First-principles data

1. CH3OH surface species on a TaSi2(10-12) slab with silicon termination: rev-vdW-DF2 zero-point energy change on adsorption 0.05 eV, net Bader charge on the adsorbate -0.04 e, work function change on adsorption (one adsorbate per 1.53 nm²) -0.56 eV, highest harmonic wavenumber of the adsorbate 3501 cm-1
2. neutral Li atom interacting with a neutral Re atom in vacuum, lowest state identified, spin-unrestricted SCF: scalar-relativistic ωB97M-V (remark: unlike r2SCAN's) net number of unpaired spins (0.3 Å apart) 2, net number of unpaired spins (0.35 Å apart) 2, net number of unpaired spins (0.4 Å apart) 2, net number of unpaired spins (0.45 Å apart) 2, net number of unpaired spins (0.7 Å apart) 2, net number of unpaired spins (0.8 Å apart) 2